the reaction SiH3CH3* → CH3* + SiH3* on Si-terminated IrSi(011) (axes b < a < c) precovered with 3.2 (Cp) per nm², 1.57 nm² cell by optB88-vdW//rev-vdW-DF2 (remark: the same calculation in rev-vdW-DF2 missed its lab check on clean surfaces' barriers; only an estimate, as no saddle converged; the clean surface's cell may differ in width; it binds differently on the clean surface) → ΔE_a,app (covered − clean), with gas-phase reference states 0.65 eV
MoIr3 (P63/mmc, #194) by r2SCAN+SOC + Boltzmann transport (remark: the same calculation in r2SCAN missed its lab check) → ρ_a(295 K), phonon-limited 17.7 micro-ohm cm, ρ_c(295 K), phonon-limited 16.5 micro-ohm cm, direction-averaged phonon-limited resistivity at 295 K 17.3 micro-ohm cm
Ca-doped α-PbO2-type TiO2 (1 Ca_Ti + 1 V_O per 16 f.u.), lowest-energy configuration found, zero stress by DFT (PBEsol) (remark: the same calculation in r2SCAN+rVV10 missed its lab check; the rutile cell can't hold a distortion that may lower it; the α-PbO2-type cell is partly reconstructed; these methods wrongly put other TiO2 phases below rutile; the α-PbO2-type cell's phonons weren't tested) → energy relative to rutile -37.0 meV per formula unit
ZnO, H–vacancy complex (H_{i}–V_{O}), total spin moment of 0 μB in the +3 charge state and 1 μB in the +2 charge state, with a metastable structure in the +3 charge state by HISS (remark: one charge is never the lowest (negative U); the pair isn't bound at some charges; one vibration describes it poorly; from an extrapolated curve; such values missed their lab check) → S_HR in charge state +2, from the geometry of charge state +3 61
the Al vacancy on fcc Al(311), in a larger cell of 132 sites, ideal cut by r2SCAN meta-GGA (remark: this method missed its lab check on pure metals' adatoms) → activation energy for migration along [0-11] 0.53 eV, migration energy E_m for motion across [0-11] 0.82 eV
the aqueous cleavage of the Si-Ge bond of Si(GeH3)(OH)2-GeH3 (a cluster model of SiGe) by water (helped by NH3), 3 further explicit waters, etchant at 1 mol/L, associative path by PBE0-D3(BJ)/SMD//B3LYP-D4 (remark: this method missed its lab check) → G(reactant complex) − G(separated reactants) at 25 °C 2.3 kJ/mol, free-energy difference at 25 °C (first intermediate, an adduct, minus separated reactants) 57.2 kJ/mol, ΔG of the second intermediate vs. separated reactants (bond broken, new group bound to the center, 25 °C) -2.0 kJ/mol, relative Gibbs energy of the third transition state (hydrogen transfer, 25 °C, separated reactants = 0) 12.0 kJ/mol, G(product complex) − G(separated reactants) at 25 °C -70.2 kJ/mol
amorphous TiO2 with 4.1 OH/nm², reaction HfI4 → HfI3* + I*, 1.46 nm² of surface per supercell by r2SCAN+rVV10 (remark: one patch of a glass that a learned potential made; other bonds change too) → interatomic distance across the newly formed Hf–O bond in the relaxed product 2.05 Å, interatomic distance across the newly formed I–Ti bond in the relaxed product 2.66 Å
gas-phase dissociation Zr(OiPr)4⁻ → Zr(OiPr)3⁻ + OiPr by ωB97M-V//ωB97X-D3(BJ) (remark: not checked against measurements; the ion is at best metastable) → fragmentation energy at 0 K 4.24 eV
Fe/1H-MoTe2 monolayer with one upper-face Te monovacancy (one Fe atom, no substrate) by HSE06+rVV10 on r2SCAN+rVV10 geometries (remark: not checked against measurements; assumes that the spin changes freely) → E_a for penetration of the sheet from above, from the landing site 2.85 eV, energy barrier for penetration through the sheet from below, measured from the landing site 0.18 eV
NiAl (Pm-3m, #221), Mo replacing Al (Mo_{Al}), Δμ_i ≤ 0 and vacancy E_f ≥ 0 as the only bounds on the rich limits, no limits from other compounds by PBEsol on r2SCAN geometries (remark: not checked against measurements) → solution energy of Mo under Ni-rich conditions, relative to bulk Mo 0.96 eV, solution energy of Mo under Al-rich conditions, relative to bulk Mo 2.08 eV
Si3N4 (amorphous, rearranged, with NH2 and NH), one impact of a neutral 15 eV Ar atom, incident along the normal, aimed at a point 0.1 Å from the middle of the widest gap between the top atoms, on a line that passes 1.87 Å from H 2.1 Å below the top and 0.54 Å from N 3.1 Å below the top, slab at 0 K by r2SCAN molecular dynamics (remark: not checked against measurements; one trajectory, not a mean; a learned potential made the glass) → no. of slab bonds still broken at the end 0.00
D022 NbGa3, crystal structure from r2SCAN by HSE06 hybrid DFT → mean Fermi velocity v_F 5.93 ×10⁵ m/s
the reaction CNH* → CN* + H* on Mo(111) by harmonic transition-state theory on optB88-vdW//rev-vdW-DF2 (remark: the same calculation in rev-vdW-DF2 missed its lab check on barriers) → log10(k_f/s⁻¹) at 200 °C 4.5, log10(k_f/s⁻¹) at 300 °C 6.0, log10(k_f/s⁻¹) at 400 °C 7.1, log10 of the site-normalized backward rate constant in s⁻¹ at unit coverages, 300 °C -0.6
Ru (0001), bare, reaction RuO4 → RuO3* + O* at a full inhibitor layer of iodoethane (bound by EtI → C2H4* + I* + ½ H2; 2.5 per nm²), 1.57 nm² slab cell, gas phase at 10 Pa by transition-state theory on optB88-vdW//r2SCAN+rVV10 (remark: not checked against measurements; from a constrained structure, not a true saddle; the inhibitors move aside, over an unknown barrier; with estimated vibrations) → log10 of the reverse rate constant in s⁻¹ at 250 °C 10.4, log10 of the reaction probability at 250 °C 0.0
layer of surface-bound NH2 on (131)-oriented C54-TiSi2 with silicon–titanium termination (unit cell with a < b < c), slab area 1.11 × 10⁻¹⁴ cm² per cell by r2SCAN+rVV10//rev-vdW-DF2 (remark: not checked against measurements; lies above a mixture of thinner and denser layers in rev-vdW-DF2) → adsorbate formation energy averaged over the layer, 12.7 nm⁻², with chemical potentials set by NH3(g) and H2(g) -0.42 eV
(In + Ta)-doped rutile TiO2 (8-f.u. cell, Ti sites substituted with 1 In and 1 Ta), lowest in energy of the arrangements tried, relaxed to σ_ij = 0, P1 space group, indexed on the ideal rutile cell with a ≤ b by DFT (PBEsol) (remark: the same calculation in PBEsol on the r2SCAN+rVV10 structure missed its lab check; functionals give different space groups) → high-frequency dielectric constant along a 6.41, ε^∞_bb 6.42, high-frequency dielectric constant along c 7.50